Computed values

crystal, space group, case, functional, remark, result
"a-InGaZnO₄ (low density, 4.75 g/cc)", -, "24 Ga atoms, no defects, quench #2", LAK on r2SCAN geometries, such values missed their lab check; a learned potential made the glass, mean absolute ⁷¹Ga quadrupolar coupling constant C_Q over all sites 18.7 MHz
monoclinic HfO2, P21/c, "interstitial Ru, charge +2, spin 1, about Ci symmetry, nucleus: Ru with 4 O at 2.00 Å and 2 Hf at 2.56 to 2.57 Å, part of the defect and with the most spin", r2SCAN on HSE06 geometries, "transition-metal guests' couplings missed their lab check; the ground state is unsure; the orbital term is left out, and may be large", isotropic hyperfine coupling constant a_iso for ruthenium-101 -28.8 MHz; axial component b of the ¹⁰¹Ru hyperfine tensor (A∥ = A_iso + 2b) 14.0 MHz
C₂H₂ adsorbate on (021)-oriented C49 TiSi₂ terminated by its Si plane (lattice constants a < c < b), -, -, detailed balance with unit sticking on RPBE//rev-vdW-DF2, the same calculation in rev-vdW-DF2 missed its lab check on binding energies, common logarithm of the desorption rate coefficient k_des in s⁻¹ at 200 °C -0.8; common logarithm of the desorption rate coefficient k_des in s⁻¹ at 300 °C 2.4; common logarithm of the desorption rate coefficient k_des in s⁻¹ at 400 °C 4.5
model 2 of the amorphous SiO₂/amorphous InGaZnO₄ heterostructure, -, "interstitial H (charge +1; 0.1 Å into the amorphous InGaZnO4 from the interface; nearest its centre are H at 0.0 Å, O at 1.0 Å and O at 2.1 Å) in a stack", PBEsol on HSE06 geometries, atoms' shifts narrowly missed their lab check; one small model of the interface, "defect-induced O 1s BE shift in the initial-state approximation (one atom, 1.0 Å from the defect center) 2.19 eV; defect-induced O 1s BE shift in the initial-state approximation (one atom, 2.1 Å from the defect center) 0.75 eV; defect-induced Zn 2p BE shift in the initial-state approximation (one atom, 2.4 Å from the defect center) 0.70 eV; defect-induced Zn 2p BE shift in the initial-state approximation (one atom, 2.5 Å from the defect center) 0.74 eV; defect-induced Si 2p BE shift in the initial-state approximation (one atom, 2.5 Å from the defect center) 0.46 eV; defect-induced O 1s BE shift in the initial-state approximation (one atom, 2.6 Å from the defect center) 0.51 eV"
bare Ru(0001), -, "bis(ethylcyclopentadienyl)ruthenium adsorbed on a full inhibitor layer of hexanethiol (bound by HexSH → C6H13S* + ½ H2; 5.7 per nm²), less one molecule per cell,, 1.57 nm² cell", transition-state theory on r2SCAN+rVV10, not checked against measurements; with estimated vibrations, "lg(k_des/s⁻¹), molecular desorption, T = 150 °C 12.9"
gas-phase reaction [Lu(NH2)3]2 → 2 Lu(NH2)3, -, -, a collision-limit estimate on r2SCAN-D4//PBE0-D3(BJ), not checked against measurements, log10 of the upper limit to the high-pressure-limit rate constant (s⁻¹) at 200 °C -10.4; log10 of the upper limit to the high-pressure-limit rate constant (s⁻¹) at 300 °C -5.1; log10 of the upper limit to the high-pressure-limit rate constant (s⁻¹) at 400 °C -1.3
electron-induced dipolar dissociation (DD) of an isolated InS molecule into In⁺ and S⁻, -, -, PBE0-D3(BJ)//ωB97X-D3(BJ), not checked against measurements, thermochemical threshold at 0 K 6.84 eV
decomposition of surface-bound CH₃CCCCH₂ to surface-bound CH₃CCCCH and hydrogen adatom on Mo(110), -, -, harmonic transition-state theory on optB88-vdW//rev-vdW-DF2, the same calculation in rev-vdW-DF2 missed its lab check on barriers, "log10 of the rate constant of the forward reaction in s⁻¹ at 200 °C 8.5; log10 of the rate constant of the forward reaction in s⁻¹ at 300 °C 9.3; log10 of the rate constant of the forward reaction in s⁻¹ at 400 °C 9.8; log10 kb (s⁻¹ per site, unit coverages) at 300 °C 3.1"
gaseous SiF3(StBu), -, name: (tert-butanethiolato)trifluorosilane, ωB97X-D3(BJ), -, ZPVE 3.672 eV
cubic scandium trialuminide (Al₃Sc), Pm-3m, "freestanding (100) thin film (t = 0.61 nm), 3 atomic layers thick, Al-terminated top and bottom, top side covered with 6 ordered F adatoms per nm²", PBEsol on rescaled r2SCAN geometries, -, DOS at EF per conductor atom 0.483 states/(eV atom)
amorphous indium gallium oxide with an atomic In:Ga ratio of 1:1, -, "O atom (bonded to 2 In and 1 Ga at 1.85 to 2.14 Å), no defects, quench #3", HSE06 on r2SCAN geometries, such values missed their lab check; a learned potential made the glass, ¹⁷O QCC (C_Q) 4.02 MHz
surface reaction Al(C₂H₅)₃Cl* + NiCl* ⟶ Al(C₂H₅)₂Cl* + Ni(C₂H₅)Cl* on the Al/Ni-terminated NiAl(110) slab, -, -, harmonic transition-state theory on optB88-vdW//rev-vdW-DF2, "the same calculation in rev-vdW-DF2 missed its lab check on barriers; only an estimate, as no saddle converged", "lg(kf/s⁻¹) at 200 °C, site-normalised, unit coverages 12.4; lg(kf/s⁻¹) at 300 °C, site-normalised, unit coverages 12.6; lg(kf/s⁻¹) at 400 °C, site-normalised, unit coverages 12.7; log10 kb (s⁻¹ per site, unit coverages) at 300 °C 4.6"
oxygen vacancy (V_O) close to the interface between amorphous HfO₂ and amorphous In₃GaZn₂O₈, -, "site in the amorphous HfO₂ film, 2.0 Å off interface 1, bonds to 2 hafnium and 1 zinc", DFT-HSE06, one site in one model, "total spin magnetisation in charge state +2 0.00 Bohr magnetons; d_min(Zn-Hf) across the vacancy, q = +2 3.44 angstrom"
"TiCl₄/Rh(111), clean surface", -, "intact molecule, surface coverage 1.01 nm^-2", vdW-DF2, the same calculation in r2SCAN+rVV10 missed its lab check, Ead (negative values indicate attraction to the surface) -1.36 eV
silicon (Si), -, "vanadium interstitial, total magnetic moment 3 μB for q = +2 and 4 μB for q = +1", HISS, this level is far from its measurements; such values missed their lab check, "spectral width of the emission at T = 0 K (e⁻ capture, initial q = +2) 0.06 eV; luminescence band width at 0 K for capture of a hole by the defect with charge +1 0.06 eV"
aqueous equilibrium [Cu(CN)3]²⁻ + CN⁻ ⇌ [Cu(CN)4]³⁻, -, "ligand, in any protonation state: cyanide", LC-ωPBE-D3(BJ)/SMD//B3LYP-D4 with no outer waters, the same calculation in ωB97M-V/SMD missed its lab check; the method's mean absolute error on like measurements is 8.8 log units, log10 of the complex formation constant at 25 °C 1.7
a-SiO₂ (4.1 OH/nm²), -, "band of the rock of CH3 bonded to N (mixed with the antisymmetric deformation of CH3 bonded to N; the highest in wavenumber of 6 such; one mode per cell) at the reacting site after the step O-H* + SiMe2(NMe2)2 → O-SiMe(NMe2)2* + CH4, 1.5 nm² surface cell", rev-vdW-DF2, "such values missed their lab check in r2SCAN+rVV10; one small patch, and a learned potential made the glass; the product may have lower forms", harmonic vibrational frequency 1286 cm⁻¹
V_Se defect in a suspended 1T-SnSe₂ monolayer, -, -, dielectric-dependent range-separated hybrid r2SCAN, depends on the cell's size; such values missed their lab check, ε(0/2-) − Ev 2.43 eV; Ec − ε(0/2-) -0.06 eV; position of the 0/-2 defect transition level relative to E_vac -4.62 eV
amorphous In-Zn oxide (In:Zn = 1:2), -, "O atom (neighbours Zn at 1.98 Å (which has 4 O), Zn at 2.02 Å (4 O), Zn at 2.12 Å (4 O), In at 2.15 Å (5 O); 2.67 Å from the defect) at an O vacancy holding two H (charge +1; as two H on metals; the missing O was bonded to 1 In and 3 Zn; nearest metals Zn at 1.7 Å, In at 1.9 Å, Zn at 2.2 Å, Zn at 2.7 Å and In at 3.2 Å)", LAK on r2SCAN geometries, a learned potential made the glass; this form is never the stable one in HSE06, one-third of the trace of the ¹⁷O hyperfine tensor -14.4 MHz; ¹⁷O hyperfine coupling Axx (smallest-magnitude principal value) -3.7 MHz; principal ¹⁷O hyperfine coupling constant of intermediate magnitude -3.9 MHz; ¹⁷O hyperfine tensor eigenvalue of greatest magnitude -35.6 MHz
gas-phase dissociative electron attachment e⁻ + WCl5(SMe) → WCl4(SMe)⁻ + Cl, -, -, r2SCAN-D4//ωB97X-D3(BJ), not checked against measurements, thermochemical threshold at 0 K -0.69 eV
Ti(CH₃)₂Cl₂ adsorbed on the Al-terminated Al₃Ti(110) surface, -, -, rev-vdW-DF2, this method missed its lab check, "energy of formation from Ti(s), CH₄(g), HCl(g) and H₂(g) -3.16 eV"
"Si₂H₆/hydroxylated α-Al₂O₃(0001), bridging OH density 15.3 nm⁻²", -, "intact molecule, surface coverage 0.73 nm^-2", rev-vdW-DF2//r2SCAN+rVV10, not checked against measurements, Ead (negative values indicate attraction to the surface) -0.36 eV
surface reaction AlH(CH₃)₂Cl* → Al(CH₃)₂Cl* + H* on the Al-terminated γ-TiAl(110) surface, -, -, optB88-vdW//rev-vdW-DF2, this method puts whole depositions too far uphill; a bond is so stretched that an adsorbate may be little more than its pieces, ΔEr (each adsorbed species calculated separately) -0.50 eV
"OH/H-terminated Ge(100)-(2×1) (one of each per dimer, all OH on the same side of the dimer row)", -, "gain peak (mostly the N-C stretch of CH3 bonded to N; the higher in wavenumber of 2 such) in the infrared difference spectrum (after less before, reacting groups only, field normal to the surface, 20 cm-1 line width) of the step O-H* + Hf(NEtMe)4 → O-Hf(NEtMe)3* + HNEtMe, 1.3 nm² surface cell", r2SCAN+rVV10, the product may have lower forms, harmonic vibrational frequency 1171 cm⁻¹
indium arsenide (InAs), -, "point defect Al(In), charge q = 0, n_def = 1×10²⁰ cm⁻³", HSE06 (partly with r2SCAN force constants) + T-matrix and Boltzmann transport, the same calculation in r2SCAN missed its lab check, lattice thermal conductivity at 300 K with defect scattering from the mass difference only 22.0 W m⁻¹ K⁻¹; lattice thermal conductivity at 300 K with defect scattering from force-constant changes only 24.8 W m⁻¹ K⁻¹
H interstitial in amorphous In-Zn-O (In:Zn = 1:1), -, "realization no. 3 of the 162-atom cell, electron chemical potential at the CBM, atomic reference ½H₂", HSE06 (relaxed in HSE06), a learned potential made the glass; not checked against measurements, "defect formation energy at the lowest-energy site, q = +1 -1.32 eV; formation energy E_f at the most favorable site for charge -1, with the -1 state restricted to the hydride 1.21 eV"
gas-phase reaction CH3C(O)OH + cyclo[CH2SiH2CH2SiH2] → CH3SiH2CH2SiH2OC(CH3)O, -, second reactant: a molecular model of a carbosilane ring of two Si; surface modeled: a low-k organosilicate, PBE0-D3(BJ)//ωB97X-D3(BJ), not checked against measurements, enthalpy change of the reaction at 298 K -165.6 kJ mol⁻¹
gallium phosphide (GaP), -, "point defect Hᵢ, energetically preferred configuration in each charge state", DFT-r2SCAN, not checked against measurements, "ΔV_rel (q = -1, EF = EV) 2.3 Å³; relaxation volume of the defect with charge -1, electron chemical potential at the CBM 5.4 Å³; strain derivative of the defect formation energy, dE_f/dε, for biaxial tension in the (001) plane, q = -1, EF at the VBM -15 meV/%; strain derivative of the defect formation energy for uniaxial stress along [110] (tensile strain positive), charge state -1, EF at the VBM, minimum over defect orientations -15 meV/%; max ∂E_form/∂ε for [110] uniaxial stress, tension positive, maximum taken over orientations, charge state q = -1, εF = VBM 0 meV/%"
"hydroxylated (-111) surface of monoclinic ZrO₂, with 4.5 bridging OH groups per nm²", -, "reaction O-H* + MoCp2H2 → O-MoH2(C5H5)* + CpH (MoCp2H2 = bis(cyclopentadienyl)dihydridomolybdenum), surface cell area 1.33 nm²", r2SCAN+rVV10, -, length of the new Mo-O bond in the product 1.89 angstrom
"In-Ga-Zn oxide (amorphous, 3:2:1 metal atomic ratio)", -, "O atom (bonded to 3 In; 3.48 Å from the defect) at interstitial H (charge -1; as a hydroxyl; nearest metals Zn at 2.3 Å, In at 2.5 Å, Ga at 2.6 Å, In at 2.8 Å and In at 3.4 Å)", LAK on r2SCAN geometries, "such values missed their lab check; a learned potential made the glass; it may ionize in a larger cell; metals trap two of the electrons, and in HSE06 such forms are almost never as stable as charge +1", ¹⁷O QCC (C_Q) 4.49 MHz
clean W(110), -, "reaction pyrrole → C4H4N* + H* (by C-H scission), surface cell area 1.13 nm²", r2SCAN+rVV10, not checked against measurements, energy of the adsorbed products relative to the separated reactants -3.11 eV
a-Si:H supercell of composition H₁₂Si₁₀₈ (hydrogen atomic fraction 10%), -, "reaction Si-H + H2O → Si-OH + H2 of one molecule with one Si-H bond, at one 1.5 Å bond picked for a low transition state, with the attacked Si bonded to H at 1.50, Si at 2.30, Si at 2.32 and Si at 2.32 Å, and the leaving H to 1 Si", PBE0-D3(BJ) on r2SCAN+rVV10 geometries, "barely checked against measurements; a learned potential made the glass; some cells of the glass have a lower form; probably about 0.2 eV too low, to judge by coupled cluster on molecules", barrier height ΔE‡ relative to the infinitely separated molecule and glass 1.25 eV